AlBrCl* on Al-terminated Al₃Ta(110) was studied in rev-vdW-DF2, where its shortest Al-Ta distance (adsorbate Al, surface Ta) equals 2.61 Å, its shortest Al(adsorbate)–Al(surface) bond length equals 2.90 Å, its shortest Br-Al distance (adsorbate Br, surface Al) equals 2.90 Å, its shortest Cl-Al distance (adsorbate Cl, surface Al) equals 2.70 Å, its aluminum–bromine bond length in the adsorbate equals 2.37 Å and its aluminum–chlorine bond length in the adsorbate equals 2.22 Å.